amorphous In-Ga-Zn-O (In:Ga:Zn = 4:1:1), O atom (bonded to 3 In and 1 Zn; 2.53 Å from the defect) at an O vacancy (charge +2; the missing O was bonded to 3 In and 1 Zn; nearest metals Zn at 2.1 Å, In at 2.4 Å, In at 2.7 Å, In at 2.8 Å and Ga at 3.2 Å) | LAK on r2SCAN geometries (remark: such values missed their lab check; a learned potential made the glass; includes a lasting rearrangement of the glass) | NQCC C_Q for ¹⁷O: 1.08 MHz
clean TiN(100) surface, reaction butanal → C4H8O* (in which its C bonds to the surface's N), 1.16 nm² supercell | r2SCAN+rVV10 | interatomic distance across the newly formed C–N bond in the relaxed product: 1.50 Å
clean GaAs(001)-c(4×4)β, reaction H2S(g) → SH* + H* (dissociative adsorption) at the two atoms of one dimer (bare As and bare As), the dimer is the middle one of its block, 1.28 nm² cell | HSE06-D3(BJ)//r2SCAN+rVV10 (remark: r2SCAN+rVV10 missed its lab check on barriers) | transition-state energy relative to the adsorbed state: 1.43 eV | ΔE<sub>TS</sub> with reactants at infinite separation as reference: 1.16 eV | energy barrier of the reverse step: 0.34 eV | ΔE‡_overall, largest rise from any state to a subsequent one: 1.43 eV
the gas-phase dissociation PH2(iPr) → PH(iPr) + H | CCSD(T)//ωB97X-D3(BJ) (remark: not checked against measurements) | BDE at 0 K: 3.44 eV
a-SiO<sub>2</sub> with a surface OH coverage of 4.1 per nm², reaction O-[C4H12NSi]* + Hf(NO3)4 → O-Hf(NO3)3* + [C4H12NSi]NO3 at a full inhibitor layer of bis(dimethylamino)dimethylsilane (bound by SiMe2(NMe2)2 + H* → SiC4H12N* + C2H7N; 2.1 per nm²), less one molecule per cell,, 10 Pa gas pressure, 1.45 nm² cell | transition-state theory on r2SCAN+rVV10 (remark: not checked against measurements; one patch of a glass that a learned potential made; the reference layer relaxed to a lower form; the slab has a lower form; with estimated vibrations) | log10 of the frequency factor for reaction of the adsorbed molecule in s⁻¹ at 250 °C: 11.1 | log10(k/s⁻¹) from the adsorbed state at 250 °C: -7.6
Ge(110):H (1 H per top Ge), etch step (*Ge)(*GeH)2GeF + HF(g) + NH3(g) → (*Ge)(*GeH)GeF2 + *GeH2 + NH3(g) (HF breaking the Ge-Ge chain bond, with NH3 as the proton's relay), 1.36 nm² surface cell | transition-state theory on RPBE//r2SCAN+rVV10 (remark: r2SCAN+rVV10 missed its lab check on barriers) | log10 of the rate constant in s⁻¹ for reaction from the adsorbed state at 25 °C: -27.7 | log10 of the rate constant in s⁻¹ for reaction from the adsorbed state at 250 °C: -10.6 | log10 of the rate constant in s⁻¹ for reaction from the adsorbed state at 600 °C: -1.4
HfPtSi (hafnium platinum silicide) in Pnma, r2SCAN-relaxed structure, b < a < c | HSE06 + Boltzmann transport with a constant mean free path (remark: not checked against measurements; its Fermi surface is small, so slight doping could change this greatly) | relative resistivity change in a transverse magnetic field (orbital effect, averaged over three axes, B times mean free path of 100 T nm): 6.5 % | relative resistivity change in a transverse magnetic field (orbital effect, averaged over three axes, B times mean free path of 1000 T nm): 200 % | orbital Δρ/ρ (B ∥ I, three-axis average, Bℓ = 100 T nm): 1.4 % | orbital Δρ/ρ (B ∥ I, three-axis average, Bℓ = 1000 T nm): 16 %
ZnInGaO4 in R3m, Be on In's site, ordered model, charge -1, Be relaxed off the site, no free-carrier scattering, 1e20 defects/cm³ | PBEsol (partly with r2SCAN force constants) + T-matrix and Boltzmann transport (remark: the same calculation in r2SCAN missed its lab check on dopants that give free carriers; the defect's scattering is probably a little low; the real, disordered material conducts heat much less well) | ⟨τ<sub>ph</sub>-def⁻¹⟩ at 0.5 THz: 0.036 ns⁻¹ | ⟨τ<sub>ph</sub>-def⁻¹⟩ at 1 THz: 0.55 ns⁻¹ | ⟨τ<sub>ph</sub>-def⁻¹⟩ at 1.5 THz: 2.8 ns⁻¹ | ⟨τ<sub>ph</sub>-def⁻¹⟩ at 2 THz: 7.8 ns⁻¹ | ⟨τ<sub>ph</sub>-def⁻¹⟩ at 3 THz: 51 ns⁻¹ | ⟨τ<sub>ph</sub>-def⁻¹⟩ at 4 THz: 95 ns⁻¹